According to r2SCAN meta-GGA, the (11-20) surface of SnIrNi in P63/mmc, No. 194 (remark: on (11−20), S next to Ni and Sn, H to Ir) has an E_ads(dissociated H2S, adjacent fragments, r2SCAN) of -1.45 eV.
According to r2SCAN+rVV10, Li4CdZnIn4Se4S6 in C2 has a net spin moment of 0.00 μB per atom.
At the r2SCAN meta-GGA level, Al2Bi2Ca3O3 in R32, No. 155 shows a volume of 22.1 A^3/atom.
At the GGA-PBEsol level, the (11-20) surface of BeNi2V in P63/mmc, No. 194 (non-spin-polarized) shows a vacuum work function of 4.91 eV.